vdW-DF gives ordered Hf0.75Ti0.25S1.5Se0.5 (C2/m) a calculated minimum direct band gap of 0.229 eV. HSE06 gives ordered Cs0.75Na0.25Se (Immm) (cell parameters taken from Cs3NaTe4) an avg. NN distance rNN of 3.091 Å and an average nearest-neighbor distance at the 2-coordinate Se site of 2.804 Å. rev-vdW-DF2 gives W3TaSe8 (P-6m2) an enthalpy of formation of -0.61 eV/atom. r2SCAN predicts that VGe (P213) has an enthalpy of formation of -0.26 eV/atom.